Mo(CO)6 adsorbed on hydroxylated monoclinic HfO2(-111), with 2.3 terminal OH and 2.3 bridging OH per nm² (1.31 nm² cell) was studied in optB88-vdW//r2SCAN+rVV10 (remark: not checked against measurements), where its adsorption energy for molecular (undissociated) adsorption, negative if favorable equals -0.87 eV.